DFT results

* SrLa3Pd8 (R3m): DFT-r2SCAN average QTAIM charge of Sr 1.27 e, average QTAIM charge of La 1.40 e, average QTAIM charge of Pd -0.69 e